- SrAu2Zn2(100) slab (I4/mmm, no. 139), t_film = 4.2 Å: DFT-HSE06 density of states within about 0.2 eV of the Fermi level 0.364 states/eV per atom